{"formula": "C5 Hf1 W4", "sg": "No. 194", "case": "(101̄2) facet", "xc": "r2SCAN", "work function [eV]": 4.88}
{"formula": "Al2 Ba1 O5 Pd1", "sg": "No. 5", "xc": "r2SCAN", "computed band gap [eV]": 0.98}
{"formula": "CaZnOTe", "sg": "P63mc", "xc": "r2SCAN", "density [g/cm³]": 4.83, "energy above competing phases [meV/atom]": 115, "cohesive energy [eV/atom]": 3.95}
{"formula": "Ti9Mo3Al4", "sg": "P4/mmm", "xc": "r2SCAN", "formation energy [eV/atom]": -0.32}